Simulation summary

crystal, symmetry, theory, remark, mixing energy relative to LuAlC and LuGaC in the Cmcm structure [meV per atom]
ordered LuAl0.25Ga0.75C, No. 8, r²SCAN+SOC, doubtful: it includes the strain energy of another functional's geometry, -1.733